DFT results

Ga4N2PAs [I-42m], +3% biaxial strain in the (110) plane by DFT (PBEsol) -> strain energy 17.63 meV atom⁻¹, average in-plane stress (σ_xx + σ_yy)/2 (tensile > 0) 5.885 GPa